First-principles data

Cu2SnCl6 [R3]; rVV10; lowest zone-center optical phonon frequency (negative if imaginary): 62.55 cm-1
Li3N [Pm-3m], +3% uniaxial strain along [001]; HSE06; calculated minimum direct energy gap: 2.461 eV